Crystal; Space group; Theory; Volume [A^3/atom]
Pt4Ag; C2/m, #12; PET-OMat-S (machine-learned potential); 15.9